Calculated properties

| formula | space group | case | theory | remark | result |
|---|---|---|---|---|---|
| indium gallium zinc oxide | P2/m | pair made of tin at the indium position and lithium at the zinc position, cations ordered, In site, first shell of 6 O with mean distance 2.19 Å, m_tot = 2 μB at q = +2 and 1 μB at q = +1 | HSE06 | the pair isn't bound at some charges; one charge would lose its carrier to a band; from an extrapolated curve; such barriers missed their lab check, and real ones can be far lower | classical capture barrier from the configuration-coordinate curves (electron capture at charge +2) 0.69 eV; Marcus capture barrier (electron capture at charge +2) 0.99 eV; classical capture barrier from the configuration-coordinate curves (hole capture at charge +1) 0.27 eV; Marcus capture barrier (hole capture at charge +1) 0.28 eV |
| gaseous B(CF3)Cl2 | - | name: dichloro(trifluoromethyl)borane | binary-encounter-Bethe (BEB) theory on G0W0 levels//ωB97X-D3(BJ) | this method missed its lab check | peak total electron-impact ionization cross section 12.4 Å² |
| ligand exchange reaction [Rh(H2O)6]³⁺ + NO3⁻ → [Rh(NO3)(H2O)5]²⁺ + H2O in water | - | ligand, in any protonation state: nitrate | r2SCAN-D4/SMD//B3LYP-D4 with 12 explicit outer waters | the same calculation in ωB97M-V/SMD missed its lab check; the method's mean absolute error on like measurements is 2.9 log units | log10 of the binding constant at 25 °C 2.8 |
| N2H4 on fluorinated rutile SnO2(110) (4.7 terminal F and 4.7 bridging F per nm²) | - | undissociated, 0.78 molecules/nm² | r2SCAN+rVV10 | - | deformation energy of the surface 1.22 eV; deformation energy of the adsorbate 0.21 eV; interaction energy of the deformed adsorbate and surface -2.99 eV; nonlocal dispersion term of the adsorption energy -0.25 eV; zero-point energy change on adsorption 0.13 eV; highest harmonic wavenumber of the adsorbate 3544 cm-1 |